[r²SCAN+rVV10] substrate-free Hf0.5Zr0.5O2 film with a thickness of 6 cation layers, cut parallel to the (101) plane of the polar Pca21 crystal, 1 O²⁻ per 74 Å² in excess on the positive surface with an equal deficit on the negative surface, 1×2 cell, Hf and Zr occupying alternate planes, polar along c (remark: not checked against measurements): surface stress perpendicular to the 5.04 Å cell edge (tensile positive) = 4.60 N/m, magnitude of the surface shear stress along the 5.04 Å cell edge = 0.25 N/m